Crystal, Symmetry, Case, Theory, Remark, Result
monoclinic InGa₂PAs₂, Cm, "Ge atom occupying a P lattice site, 1 in 5", PBEsol, doubtful, substitution energy 1.32 eV
trigonal Ge₅Si, P3m1, -, PBE, -, average volume per atom 23.3 Å^3/atom
trigonal SnSi₅C₄Ge₂, P3m1, "neutral Sn antisite on the Si site (site 3 of 5), 36-atom cell, from the pure elements", PBE, -, formation energy 1.78 eV
α′-CoFe, -, "(110) face, 12.1 Å film", PBE, -, average nearest-neighbor distance ⟨dNN⟩ 2.429 Å; distance between the top and bottom atomic planes of the slab 10.11 Å; minimum nearest-neighbour distance 2.361 Å